H at the Σ3 (111)[1-10] STGB in bcc Mo, interstitial, 1.45 solute atoms per nm² | PBEsol + Landauer transport (remark: the same calculation in r2SCAN missed its lab check on pure metals' clean boundaries) | excess specific resistance relative to the clean boundary: 0.053 fΩ m² | resistance–area product (RA): 0.823 fΩ m² | mean electron reflectivity: 50.8 % | Landauer conductance per unit area: 0.6165 ×10¹⁵ S/m²